Q: What does r²SCAN give for TaNiRhZn (space group I-4m2)?
A: The elastic constant (C11) is 253 GPa, the elastic constant (C12) is 221 GPa, the elastic constant (C13) is 181 GPa, the elastic constant (C33) is 339 GPa, the elastic constant (C44) is 102 GPa and the elastic constant (C66) is 165 GPa.

Q: What does r²SCAN give for zirconium tetrafluoride (space group P2_1/c, #14)?
A: The elastic constant (C44) is 42.2 GPa, the elastic constant (C55) is 32.2 GPa, the elastic constant (C66) is 96.8 GPa, the elastic constant (C15) is -11.6 GPa, the elastic constant (C25) is -4.6 GPa and the elastic constant (C35) is -38.8 GPa.

Task: estimate the r²SCAN result for Mn3 S2 Se2 (space group P-1, #2).
Answer: elastic constant (C45) -1.5 GPa, elastic constant (C46) 5.4 GPa and elastic constant (C56) 0.2 GPa

Task: estimate the r²SCAN result for La3 Pt4 Si4 (space group Immm, #71).
Answer: elastic constant (C11) 198 GPa, elastic constant (C12) 76.9 GPa, elastic constant (C13) 113 GPa, elastic constant (C22) 163 GPa, elastic constant (C23) 100 GPa and elastic constant (C33) 209 GPa